Calculated properties

Calculations on the product-side complex in the gas-phase protolytic ligand exchange AlH2F + H2 → AlH3 + HF (singlet state) with ωB97X-D3(BJ) yield a Al-F distance (bond that the reaction breaks) of 2.13 Å, a Al-F Mayer bond order (bond that the reaction breaks) of 0.28, a H-H distance (bond that the reaction breaks) of 2.28 Å, a H-H Mayer bond order (bond that the reaction breaks) of 0.00, a Al-H distance (bond that the reaction forms) of 1.61 Å and a Al-H Mayer bond order (bond that the reaction forms) of 0.93.